DFT results

Formula; Method; Remark; Static relative permittivity εr
amorphous Al45Y30Si25 oxide; r2SCAN; a learned potential made the glass; 9.48